Simulation summary

crystal & space group & system & theory & remark & result \\
\hline
monoclinic Y$_{3}$ONS$_{2}$ & C2/m & O-on-S antisite defect (O$_\text{S}$), Wyckoff 4i, x = 0.22, y = 0, z = 0.15, growth conditions giving the defect its lowest formation energy & r²SCAN with HSE06 band edges & - & E$_{form}$ at the VBM (q = +1) 1.12 eV; E$_{form}$ at the VBM (q = 0) 1.36 eV \\
tetragonal Bi$_{2}$CuO$_{4}$ & I4cm & - & DFT (r2SCAN) & - & u$_{rms}$ of Bi along c at 298 K 0.090 Å; r.m.s. amplitude of thermal vibration of Bi transverse to the c-axis at T = 298 K 0.088 Å; u$_{rms}$ of Cu along c at 298 K 0.095 Å; r.m.s. amplitude of thermal vibration of Cu transverse to the c-axis at T = 298 K 0.078 Å; u$_{rms}$ of O along c at 298 K 0.112 Å; r.m.s. amplitude of thermal vibration of O transverse to the c-axis at T = 298 K 0.099 Å \\
cubic CsPd$_{2}$F$_{6}$ & Fd$\bar{3}$m & - & DFT (r2SCAN) & - & spin wave stiffness D 103 meV Å²; exchange stiffness constant 0.79 pJ/m \\
orthorhombic CrMnAs$_{2}$ & Pmma & - & r²SCAN+SOC & - & chromium orbital moment m$_{orb}$ for S ∥ a -0.013 Bohr magnetons; manganese orbital moment m$_{orb}$ for S ∥ a 0.014 Bohr magnetons; orbital magnetic moment of chromium with spins along the b axis -0.009 Bohr magnetons; orbital magnetic moment of manganese with spins along the b axis 0.020 Bohr magnetons \\
Cd3(AsO4)2 & P21/c & interstitial O & r²SCAN with HSE06 band edges & - & (2+/+) defect level above the top of the valence band 0.44 eV; (0/−) defect level above the top of the valence band 2.30 eV; (0/−) defect level below the bottom of the conduction band 1.20 eV \\
amorphous Sr0.8Ga0.2O1.1 on 4H-SiC & - & - & DFT (r2SCAN) & a learned potential made the glass & insulator density 4.477 g/cm3; electronic dielectric constant of the gate insulator 3.252 \\
monoclinic La$_{4}$IrAsTe$_{2}$ & P2/m & - & r²SCAN+rVV10 & - & zz component of the Ir electric-field-gradient tensor in its principal axis system 43.7 ×10²¹ V/m²; EFG asymmetry parameter η at the Ir site 0.34; magnitude of C$_{Q}$(Ir) 863 MHz; highest-frequency Ir NQR line 439 MHz \\
CoBO3 & R-3c & - & r²SCAN+U & - & polaronic electron mass 2.4 m_0; polaron-renormalised hole mass 2.4 m_0 \\
amorphous Sb$_{0.23}$Te$_{0.19}$Se$_{0.58}$ & - & - & r²SCAN+rVV10 & - & ⟨CN⟩ 2.365 \\
orthorhombic Ca$_{4}$MgSi$_{2}$N$_{6}$ & Fddd & substitutional vanadium on the Mg site & r²SCAN with HSE06 band edges & - & no. of unpaired e⁻ (charge +3) 0.00 \\
triclinic C$_{20}$H$_{22}$MnN$_{12}$O$_{4}$ & P$\bar{1}$ & - & r²SCAN+SOC & - & magnetic anisotropy energy density 0.0012 MJ/m³; magnetocrystalline anisotropy (MCA) 0.0040 meV per magnetic atom \\
lacunar spinel GaV$_{4}$Se$_{8}$ & F$\bar{4}$3m & - & r²SCAN0 & - & enthalpy of formation -1.21 eV/atom \\
monoclinic NiRh$_{4}$Ir & C2/c & - & r²SCAN+SOC & - & orbital moment per Ni atom for M ∥ [1 0 0.72] 0.061 Bohr magnetons; orbital moment per Ir atom for M ∥ [1 0 0.72] -0.017 Bohr magnetons; orbital magnetic moment of iridium with spins along the b axis -0.003 Bohr magnetons \\
Ag4TeO5 & I4/m & holes & HSE06+SOC & - & (S²σ/τ)_max at T = 300 K 25 ×10¹⁰ W/(m K² s); (S²σ/τ)_max at T = 600 K 31 ×10¹⁰ W/(m K² s); (S²σ/τ)_max at T = 900 K 33 ×10¹⁰ W/(m K² s) \\
Li8IrO6 & R-3 & 193Ir Mössbauer spectrum & DFT (r2SCAN) & - & Ir quadrupole splitting 5.89 mm/s; zz component of the Ir electric-field-gradient tensor in its principal axis system 38.2 ×10²¹ V/m²; EFG asymmetry parameter η at the Ir site 0.06 \\
rhombohedral Cs$_{4}$HgSb$_{2}$ & R$\bar{3}$m & - & r²SCAN+rVV10 & - & zz component of the Hg electric-field-gradient tensor in its principal axis system -65.9 ×10²¹ V/m²; EFG asymmetry parameter η at the Hg site 0.00; magnitude of C$_{Q}$(Hg) 617 MHz; highest-frequency Hg NQR line 308 MHz \\